Calculations on the aqueous cleavage of the Si-Si bond of SiF3-SiH2OH (a cluster model of silicon) by HF2⁻ (3 further explicit waters, etchant at 1 mol/L, associative path) with r²SCAN-D4/SMD//B3LYP-D4 (remark: this method missed its lab check) yield a relative Gibbs energy of IM3 at 25 °C (bond broken, new group bound to the center, separated reactants = 0) of 16.2 kJ/mol, a ΔG‡ of TS4 measured from the separated reactants (Si–O bond-forming step, 25 °C) of 28.4 kJ/mol, a ΔG(INT4) vs. separated reactants, bond cleaved and new group bound to the center, 25 °C of 2.4 kJ/mol, a free energy ΔG of the fifth activated complex (3 hydrogen transfers) relative to the separate reactants at 25 °C of 2.0 kJ/mol and a relative free energy of the product complex (PC) at 25 °C, with the sum of the isolated reactants set to zero of -176.6 kJ/mol. Calculations on aqueous Si-N bond scission in Si(NH2)3-NHSi(OH)3 (a cluster representing silicon nitride) by HF in the presence of H3O⁺ (reactants plus 3 explicit H2O, preformed etchant complex conc. 1 M, associative mechanism) with ωB97M-V/SMD//B3LYP-D4 (remark: this method missed its lab check) yield a G(INT3, adduct) − G(separated reactants) at 25 °C of -100.1 kJ/mol, a TS5 Gibbs free energy w.r.t. reactants at infinite separation (H transfer, 25 °C) of -119.1 kJ/mol, a G(fifth intermediate, adduct) − G(separated reactants) at 25 °C of -148.3 kJ/mol, a G_rel of intermediate 6 (adduct, 25 °C, zero at isolated reactants) of -129.1 kJ/mol and a ΔG(TS7) vs. separated reactants, Si–N bond breaking, T = 25 °C of -105.7 kJ/mol. Calculations on the cleavage of the Si-N bond in Si(NH2)2(OH)-NH2 (a Si3N4 model cluster) by aqueous F⁻ (1 M etchant, 3 more waters treated explicitly, associative channel) with ωB97M-V/C-PCM//B3LYP-D4 (remark: this method missed its lab check) yield a G(INT3, adduct) − G(separated reactants) at 25 °C of 36.3 kJ/mol. With LC-ωPBE-D3(BJ)/SMD//B3LYP-D4, we obtain for the wet-etch reaction in which liquid water breaks the Si-Si bond of silicon modeled as a SiF3-SiH(SiH3)2 cluster (associative reaction in pure water with 3 more waters included explicitly) (remark: this method missed its lab check) a G(INT3, adduct) − G(separated reactants) at 25 °C of 4.6 kJ/mol, a Gibbs energy of the fourth transition state relative to the separated reactants (Si-Si breaks and 2 H transfers, 25 °C) of 92.8 kJ/mol and a relative free energy of the product complex (PC) at 25 °C, with the sum of the isolated reactants set to zero of -80.4 kJ/mol. Calculations on Si–O bond cleavage in SiF3-OHf(OH)3 (hafnium silicate cluster model) by OH⁻ in aqueous solution (1 M etchant, 3 more waters treated explicitly, associative channel) with ωB97M-V/SMD//B3LYP-D4 (remark: this method missed its lab check; includes the metal's uptake of water; the metal may hold too few waters; forms with a further bridge, which can be much lower, were left out) yield a G(INT3, adduct) − G(separated reactants) at 25 °C of -95.4 kJ/mol, a G_rel of the 4th TS (Si–O bond-breaking step, 25 °C, separated reactants as reference) of -63.9 kJ/mol and a relative free energy of the product complex (PC) at 25 °C, with the sum of the isolated reactants set to zero of -92.6 kJ/mol. Calculations on the breaking of the silicon-silicon bond in Si(SiH3)(OH)2-SiH3 (a molecular model of silicon) by the HF2⁻ ion in water (1 M etchant, 4 more waters treated explicitly, associative channel) with ωB97M-V/C-PCM//B3LYP-D4 (remark: this method missed its lab check) yield a relative Gibbs energy of IM3 at 25 °C (bond broken, new group bound to the center, separated reactants = 0) of 24.7 kJ/mol and a relative free energy of the product complex (PC) at 25 °C, with the sum of the isolated reactants set to zero of -108.3 kJ/mol. With ωB97M-V/C-PCM//B3LYP-D4, we obtain for Ti–O bond cleavage in Ti(OH)3-OTi(OH)3 (a cluster model of TiO2) by H3PO4 in aqueous solution (with 1 additional explicit H₂O, etchant 1 mol/L, path beginning with the incoming ligand binding to the metal) (remark: this method missed its lab check; includes the metal's uptake of water; the metal may hold too few waters; forms with a further bridge, which can be much lower, were left out) a Gibbs free energy of the third intermediate (bond intact, new non-water ligand on the metal) relative to the separated reactants at 25 °C of -16.8 kJ/mol and a relative free energy of the product complex (PC) at 25 °C, with the sum of the isolated reactants set to zero of 10.1 kJ/mol. Calculations on F⁻/NH4⁺ attack on the Si–O bond of Si(NH2)3–OSiH3 (SiON cluster model) in water (reactants plus 3 explicit H2O, preformed etchant complex conc. 1 M, associative mechanism) with LC-ωPBE-D3(BJ)/SMD//B3LYP-D4 (remark: this method missed its lab check) yield a G(INT3, adduct) − G(separated reactants) at 25 °C of -24.0 kJ/mol, a G_rel of the 4th TS (Si–O bond-breaking step, 25 °C, separated reactants as reference) of 36.7 kJ/mol and a relative free energy of the product complex (PC) at 25 °C, with the sum of the isolated reactants set to zero of -9.2 kJ/mol. Calculations on the aqueous etch step in which HF and H3O⁺ together break the Si-O bond of the Zr-silicate cluster SiF3-OZr(OH)3 (reactants plus 3 explicit H2O, preformed etchant complex conc. 1 M, associative mechanism) with ωB97M-V/SMD//B3LYP-D4 (remark: this method missed its lab check; includes the metal's uptake of water; the metal may hold too few waters; forms with a further bridge, which can be much lower, were left out) yield a G(INT3, adduct) − G(separated reactants) at 25 °C of -79.9 kJ/mol, a Gibbs free energy of TS4 (Si–O cleavage and H transfer) relative to the separated reactants at 25 °C of -51.7 kJ/mol and a relative free energy of the product complex (PC) at 25 °C, with the sum of the isolated reactants set to zero of -74.2 kJ/mol. Calculations on the Si–N bond-breaking reaction in the etching of SiCN by aqueous HF2⁻ with NH4⁺, modeled by the Si(CH3)(NH2)2-NHSiH3 cluster (reactants plus 3 explicit H2O, preformed etchant complex conc. 1 M, associative mechanism) with r²SCAN-D4/SMD//B3LYP-D4 (remark: this method missed its lab check) yield a G(INT3, adduct) − G(separated reactants) at 25 °C of -38.6 kJ/mol, a G_rel of the 4th TS (H transfer, 25 °C, zero at separated reactants) of -24.1 kJ/mol, a relative Gibbs energy of intermediate 4 (adduct, 25 °C, separated reactants taken as zero) of -20.2 kJ/mol, a TS5 Gibbs free energy w.r.t. reactants at infinite separation (H transfer, 25 °C) of -9.5 kJ/mol, a G(fifth intermediate, adduct) − G(separated reactants) at 25 °C of -7.9 kJ/mol and a Gibbs energy ΔG of transition state 6 (silicon–nitrogen bond cleavage) at 25 °C referenced to the reactants at infinite separation of -5.5 kJ/mol. Calculations on Si–O bond cleavage in SiF3-OSi(OH)3 (a cluster model of SiO2) by H3PO4 in aqueous solution (1 M etchant, 2 more waters treated explicitly, associative channel) with LC-ωPBE-D3(BJ)/SMD//B3LYP-D4 (remark: this method missed its lab check) yield a G(INT3, adduct) − G(separated reactants) at 25 °C of 32.0 kJ/mol and a relative free energy of the product complex (PC) at 25 °C, with the sum of the isolated reactants set to zero of 24.0 kJ/mol. Calculations on Si nitride Si-N bond cleavage by OH⁻ (SiF3-NHSiH3 cluster, aqueous phase) (1 M etchant, 6 more waters treated explicitly, associative channel) with ωB97M-V/SMD//B3LYP-D4 (remark: this method missed its lab check) yield a G(INT3, adduct) − G(separated reactants) at 25 °C of -80.1 kJ/mol, a G_rel of the 4th TS (Si–N bond-breaking step, 25 °C, separated reactants as reference) of -70.1 kJ/mol and a relative free energy of the product complex (PC) at 25 °C, with the sum of the isolated reactants set to zero of -98.4 kJ/mol. Calculations on Si–O bond cleavage in Si(OH)3-OSi(OH)3 (a cluster model of SiO2) by HF in aqueous solution (1 extra explicit H2O, 1 M etchant, associative mechanism) with LC-ωPBE-D3(BJ)/SMD//B3LYP-D4 (remark: this method missed its lab check) yield a G(INT3, adduct) − G(separated reactants) at 25 °C of 38.1 kJ/mol and a relative free energy of the product complex (PC) at 25 °C, with the sum of the isolated reactants set to zero of 13.2 kJ/mol. Calculations on the aqueous cleavage of the Si-N bond of the silicon oxynitride cluster model Si(OSiH3)(NH2)2-NHSiH3 by HF with HCl (reactants plus 3 explicit H2O, preformed etchant complex conc. 1 M, associative mechanism) with ωB97M-V/SMD//B3LYP-D4 (remark: this method missed its lab check) yield a G(INT3, adduct) − G(separated reactants) at 25 °C of -134.4 kJ/mol, a G_rel of the 4th TS (Si–N bond-breaking step, 25 °C, separated reactants as reference) of -105.3 kJ/mol and a relative free energy of the product complex (PC) at 25 °C, with the sum of the isolated reactants set to zero of -126.8 kJ/mol. Calculations on the aqueous cleavage of the Sc-O bond of Sc(OH)2(H2O)-OSi(OH)3 (a cluster model of a silicate of Sc) by HF2⁻ (3 further explicit waters, etchant at 1 mol/L, a path on which the metal first binds the new group) with ωB97M-V/C-PCM//B3LYP-D4 (remark: this method missed its lab check; includes the metal's uptake of water; the metal may hold too few waters; forms with a further bridge, which can be much lower, were left out) yield a Gibbs free energy of the third intermediate (bond intact, new non-water ligand on the metal) relative to the separated reactants at 25 °C of -108.4 kJ/mol, a G_rel of the 4th TS (Sc–O bond-breaking step, 25 °C, separated reactants as reference) of -90.2 kJ/mol and a relative free energy of the product complex (PC) at 25 °C, with the sum of the isolated reactants set to zero of -113.7 kJ/mol.